Simulation summary

At the DFT-r2SCAN level, ZnCo8Nb3 in R3m shows a PDOS(EF) of niobium 4d orbitals per eV per atom of Nb of 1.07, a PDOS(EF) of cobalt 3d orbitals per eV per atom of Co of 1.15 and a PDOS(EF) of zinc 3d orbitals per eV per atom of Zn of 0.015.
According to DFT-r2SCAN, In2Au8Sb in P-1 has a PDOS(EF) of gold 5d orbitals per eV per atom of Au of 0.082, a PDOS(EF) of indium 5s orbitals per eV per atom of In of 0.12, a PDOS(EF) of indium 5p orbitals per eV per atom of In of 0.30, a PDOS(EF) of antimony 5s orbitals per eV per atom of Sb of 0.068 and a PDOS(EF) of antimony 5p orbitals per eV per atom of Sb of 0.53.
According to DFT-r2SCAN, Pt3MnTi2 in P4/mmm has a PDOS(EF) of titanium 3d orbitals per eV per atom of Ti of 0.75, a PDOS(EF) of manganese 3d orbitals per eV per atom of Mn of 0.16 and a PDOS(EF) of platinum 5d orbitals per eV per atom of Pt of 0.15.
At the DFT-r2SCAN level, InPd9Zr2 in I4mm shows a PDOS(EF) of zirconium 4d orbitals per eV per atom of Zr of 0.57, a PDOS(EF) of palladium 4d orbitals per eV per atom of Pd of 0.19, a PDOS(EF) of indium 5s orbitals per eV per atom of In of 0.071 and a PDOS(EF) of indium 5p orbitals per eV per atom of In of 0.54.
At the DFT-r2SCAN level, Rh5Ti3 in Pbam shows a PDOS(EF) of titanium 3d orbitals per eV per atom of Ti of 0.40 and a PDOS(EF) of rhodium 4d orbitals per eV per atom of Rh of 0.42.
At the r²SCAN+rVV10 level, Bi2La6As3Te in C2/m shows a PDOS(EF) of lanthanum 5d orbitals per eV per atom of La of 0.35, a PDOS(EF) of lanthanum 4f orbitals per eV per atom of La of 0.044, a PDOS(EF) of bismuth 6s orbitals per eV per atom of Bi of 0.001, a PDOS(EF) of bismuth 6p orbitals per eV per atom of Bi of 0.081, a PDOS(EF) of arsenic 4s orbitals per eV per atom of As of 0.001 and a PDOS(EF) of arsenic 4p orbitals per eV per atom of As of 0.047.
At the DFT-r2SCAN level, YMg7 in P-6m2 shows a PDOS(EF) of yttrium 4d orbitals per eV per atom of Y of 1.77.
According to DFT-r2SCAN, In2IrNi in P4/mmm has a PDOS(EF) of nickel 3d orbitals per eV per atom of Ni of 0.41, a PDOS(EF) of iridium 5d orbitals per eV per atom of Ir of 0.34, a PDOS(EF) of indium 5s orbitals per eV per atom of In of 0.026 and a PDOS(EF) of indium 5p orbitals per eV per atom of In of 0.16.
According to DFT-r2SCAN, CaZn3Al2 in P6/mmm has a PDOS(EF) of calcium 3d orbitals per eV per atom of Ca of 0.37, a PDOS(EF) of zinc 3d orbitals per eV per atom of Zn of 0.013 and a PDOS(EF) of aluminum 3p orbitals per eV per atom of Al of 0.26.
According to DFT-r2SCAN, Ba4Ge2O in P21/m has a PDOS(EF) of barium 5d orbitals per eV per atom of Ba of 0.15, a PDOS(EF) of germanium 4s orbitals per eV per atom of Ge of 0.010, a PDOS(EF) of germanium 4p orbitals per eV per atom of Ge of 0.12 and a PDOS(EF) of oxygen 2p orbitals per eV per atom of O of 0.012.
At the DFT-r2SCAN level, Ni7Pr2P4 in Pmn21 shows a PDOS(EF) of praseodymium 5d orbitals per eV per atom of Pr of 0.53, a PDOS(EF) of nickel 3d orbitals per eV per atom of Ni of 0.58 and a PDOS(EF) of phosphorus 3p orbitals per eV per atom of P of 0.30.
At the r²SCAN+rVV10 level, Np2PaCs3Se6 in C2/m shows a PDOS(EF) of protactinium 6d orbitals per eV per atom of Pa of 0.42, a PDOS(EF) of protactinium 5f orbitals per eV per atom of Pa of 2.36, a PDOS(EF) of neptunium 6d orbitals per eV per atom of Np of 0.79, a PDOS(EF) of neptunium 5f orbitals per eV per atom of Np of 0.17 and a PDOS(EF) of selenium 4p orbitals per eV per atom of Se of 0.045.
According to DFT-r2SCAN, AlFeSi in I4mm has a PDOS(EF) of iron 3d orbitals per eV per atom of Fe of 0.27, a PDOS(EF) of aluminum 3p orbitals per eV per atom of Al of 0.075 and a PDOS(EF) of silicon 3p orbitals per eV per atom of Si of 0.073.
According to DFT-r2SCAN, LuRh in Pm-3m has a PDOS(EF) of lutetium 5d orbitals per eV per atom of Lu of 0.24, a PDOS(EF) of lutetium 4f orbitals per eV per atom of Lu of 0.001 and a PDOS(EF) of rhodium 4d orbitals per eV per atom of Rh of 0.30.
According to DFT-r2SCAN, SnMnCu2 in Fm-3m has a PDOS(EF) of copper 3d orbitals per eV per atom of Cu of 0.052, a PDOS(EF) of manganese 3d orbitals per eV per atom of Mn of 0.37, a PDOS(EF) of tin 5s orbitals per eV per atom of Sn of 0.038 and a PDOS(EF) of tin 5p orbitals per eV per atom of Sn of 0.24.
According to DFT-r2SCAN, In2Y6CO in Fm-3m has a PDOS(EF) of yttrium 4d orbitals per eV per atom of Y of 0.64, a PDOS(EF) of indium 5s orbitals per eV per atom of In of 0.001, a PDOS(EF) of indium 5p orbitals per eV per atom of In of 0.012, a PDOS(EF) of carbon 2p orbitals per eV per atom of C of 0.034 and a PDOS(EF) of oxygen 2p orbitals per eV per atom of O of 0.028.